| Formula | Symmetry | Theory | Remark | Energy of mixing from TaN and TaC in the P-62m structure [meV/atom] |
|---|---|---|---|---|
| Ta₃C₂N | Ama2 | HSE06 | doubtful: it includes the strain energy of another functional's geometry | -39.60 |